First-principles data

Compound, Space group, System, Method, Remark, Result
Sc2RuAl3, P63/mmc, -, DFT-r2SCAN, -, atomic volume 17 Å³ per atom
Ni5Cu7, Cmmm, -, DFT-r2SCAN, -, ΔE_f 0.0 eV per atom
Cs5H4, #164, -, r2SCAN+rVV10, -, total magnetic moment per atom 0.0 μB per atom
KMn5Ge3, #63, -, DFT-r2SCAN, -, elongation ratio of the Wulff shape 1.04; Wulff shape flatness 1.15; percentage of total facet area from the dominant form in the equilibrium morphology 34 %; weighted surface energy γ̄ (Wulff shape) 0.98 J/m²; energy of formation for a particle 5 nanometres in size -0.015 eV per atom; sphericity of the Wulff shape 0.93
Hf2TiW3, #194, -, DFT-r2SCAN, -, atomic volume 18 Å³ per atom
RaBaPt, #166, -, r2SCAN+rVV10, -, ΔE_f -0.6 eV per atom
Mg12Zn3InSe16, #160, -, DFT-r2SCAN, -, ΔE_f -1.3 eV per atom
Ag3NbS4, #31, -, DFT-HSE06, -, calculated band gap 2.0 eV
RbY2AsS2, P-3m1, neutral S vacancy, DFT-r2SCAN, -, net moment change per monovacancy (ΔM_vac) 1.05 Bohr magnetons
CaAlGeN3(001) surface, #4, -, r2SCAN+rVV10, -, ionization potential (semilocal DFT) 4.47 eV; electron affinity E_ea calculated with a semilocal XC functional 0.64 eV
V2MoO8, #31, -, r2SCAN+U, -, ΔE_f -2.1 eV per atom
HfSn2O6, #136, -, DFT-r2SCAN, -, atomic volume 12 Å³ per atom
CsHf2Zr2N5, #166, spin polarization neglected, r2SCAN+rVV10, -, atomic volume 14 Å³ per atom
GeSb2Te4, R3m, (10-17) surface, r2SCAN+rVV10, may be polar, γ_surf 0.4 J/m²
LaBiO2Se, #123, -, DFT-r2SCAN, -, calculated direct band gap 1.26 eV
La2YMgSiN5, #2, -, DFT-HSE06, -, calculated band gap 1.2 eV
Ti3Mo4, #166, -, DFT-r2SCAN, -, total magnetic moment per atom 0.0 μB per atom
Zr35Po, #187, polonium dissolved at low concentration, DFT-r2SCAN, -, dissolution energy of the dopant -0.46 eV; dissolution energy per dopant atom at saturation 1.05 eV; volume change per dopant atom 0.7 Å^3; E_b (solute–vacancy) 0.46 eV
Ho2MgGeO6, #26, -, "HSE06, of the electrons alone, at long wavelengths", -, birefringence 0.050; refractive index 1.868
Ba2FePdCuZnAs4, #49, -, DFT-r2SCAN, -, ΔE_f -0.7 eV per atom
Hg2Zr4N3, R-3m, -, DFT-PBEsol, -, total magnetic moment per atom 0.0 μB per atom
Pd2PtSe3, #135, -, DFT-r2SCAN, -, total magnetic moment per atom 0.0 μB per atom
TaNb2O6(102) surface, #136, -, DFT-PBEsol, -, γ_surf 1.2 J/m²
SnSi23O48, #12, -, r2SCAN0, -, ΔE_f -2.9 eV per atom